At the HSE06 hybrid DFT level, Re substituting for Hf (ReHf) in monoclinic HfO2 (space group P2_1/c) (μ_tot(q = +1) = 2 μB, μ_tot(q = 0) = 3 μB) (remark: a lower electronic state was found; such values missed their lab check) shows a free-to-bound emission linewidth at 0 K (electron capture in charge state +1) of 0.57 eV.